First-principles data

At the r²SCAN level, LuAsSe in Pnma shows a net spin moment of 0.0 μ_B/atom.

At the r²SCAN+rVV10 level, PtPdBr₄ in No. 2 shows a net spin moment of 0.0 μ_B/atom.

According to PBE, VFe₂AgO₆ in No. 43 has a net spin moment of 0.0 μ_B/atom.

According to PBE, Pt₃Gd in No. 221 has a net spin moment of 0.0 μ_B/atom.

At the r²SCAN level, CuPdScY in No. 129 shows a net spin moment of 0.0 μ_B/atom.

At the r²SCANh level, NbSr₂O₃N in No. 107 shows a net spin moment of 0.0 μ_B/atom.

According to r²SCAN, RbF in No. 221 has a net spin moment of 0.0 μ_B/atom.

According to r²SCAN, LaPO4 in I-42m has a net spin moment of 0.0 μ_B/atom.

At the r²SCAN level, Pb₂Ir in No. 227 shows a net spin moment of 0.0 μ_B/atom.

According to r²SCAN+rVV10, VCsO₂ in No. 122 has a net spin moment of 0.5 μ_B/atom.

According to PBE, CuOs₃Ta₆ in No. 123 has a net spin moment of 0.0 μ_B/atom.

At the r²SCAN+U level, MnPO₃ in No. 162 shows a net spin moment of 0.0 μ_B/atom.